| compound | functional | remark | result |
|---|---|---|---|
| gas-phase reaction Sn(OMe)4 + HF → SnF(OMe)3 + MeOH | PBE0-D3(BJ) | not checked against measurements; the saddle lies below the separated products; the reactants first form a complex; the barrier from the reactants' complex may be much higher | H_TS − ΣH(separated reactants) at 298 K, one step -39.3 kJ mol⁻¹; activation entropy ΔS‡ at 298 K and 1 bar, elementary step, referenced to the isolated reactants -148 J/(mol K) |
| the gas-phase reaction BiH2(SMe) → BiH + MeSH | CCSD(T)//PBE0-D3(BJ) | not checked against measurements; the products need a change of spin | ΔH‡_298K for a single step 114.7 kJ mol⁻¹ |
| gas-phase reaction PH2(OEt) → PH2(OH) + C2H4 | ωB97M(2)//PBE0-D3(BJ) | not checked against measurements | ΔH‡_298K for a single step 265.3 kJ mol⁻¹ |
| gas-phase reaction In(OEt) → InH + MeCHO | PBE0-D3(BJ)//ωB97M-V | not checked against measurements; the saddle lies below the separated products | ΔH‡_298K for a single step 126.1 kJ mol⁻¹ |